Computed values

Ge vacancy defect near the (001) Ge/Al$_{2}$O$_{3}$ interface, 0.6 Å into the Ge from interface 1, the upper (001) face of Ge against Al2O3, at a site bonded to 2 Ge + 2 O
functional: DFT (r2SCAN)
remark: one site in one model; one charge is only metastable; the defect moves or rebonds away from this site; includes a wider rearrangement of the stack; its rebonding leaves an atom further out short of a bond; not converged with the cell's size; the same calculation in HSE06 missed its lab check
Fermi energy relative to the Ge VBM at which charge states -2 and -3 are equally stable: 0.57 eV
Fermi energy relative to the Ge VBM at which charge states -2 and -4 are equally stable: 0.35 eV

interstitial O near the interface of HfO2 on Ge(001), 0.5 Å into the Ge from interface 1, the upper (001) face of Ge against HfO2, bonded to 2 Ge at charge +2, bonded to 1 Ge + 1 Hf at charge -2
functional: hybrid DFT (HSE06)
remark: one site in one model; includes a wider rearrangement of the stack; not converged with the cell's size; this method missed its lab check
Fermi energy relative to the Ge VBM at which charge states +2 and 0 are equally stable: 0.34 eV
E$_{C}$ − E$_{t}$ (+2/0, Ge): 0.32 eV
+2/0 CTL referenced to the VBM of amorphous HfO$_{2}$: 2.23 eV
conduction band minimum of amorphous HfO$_{2}$ minus the (+2/0) charge transition level: 3.33 eV

an O vacancy near the interface of GeO2 on Ge(001), 0.4 Å into the amorphous GeO2 from interface 1
functional: DFT (r2SCAN)
remark: one site in one model; one charge is only metastable; the same calculation in HSE06 missed its lab check
Fermi energy relative to the Ge VBM at which charge states +2 and +1 are equally stable: -0.38 eV
Fermi energy relative to the Ge VBM at which charge states +2 and 0 are equally stable: -0.50 eV
Fermi energy relative to the Ge VBM at which charge states +1 and 0 are equally stable: -0.63 eV
Fermi energy relative to the Ge VBM at which charge states 0 and -1 are equally stable: 0.64 eV
Fermi energy relative to the Ge VBM at which charge states 0 and -2 are equally stable: 0.50 eV
Fermi energy relative to the Ge VBM at which charge states -1 and -2 are equally stable: 0.36 eV

H interstitial near the Ge(001) interface with SiO$_{2}$, z = 5.6 Å into a-SiO$_{2}$ (z = 0 at interface 2), nearest bonded atoms 1 O at q = +1 and 1 Si at q = -1
functional: hybrid DFT (HSE06)
remark: one site in one model; a metastable level; this method missed its lab check
Fermi energy relative to the Ge VBM at which charge states 0 and -1 are equally stable: 0.00 eV
E$_{C}$ − E$_{t}$ (0/-1, Ge): 0.67 eV
0/-1 CTL referenced to the VBM of amorphous SiO$_{2}$: 3.60 eV
conduction band minimum of amorphous SiO$_{2}$ minus the (0/-1) charge transition level: 3.87 eV